According to r2SCAN, CaPd₂Sb(001) surface [Pnma] (d_slab = 9.1 Å) has an electronic DOS in a window of about ±0.2 eV centered on the Fermi energy of 0.422 states/eV per atom.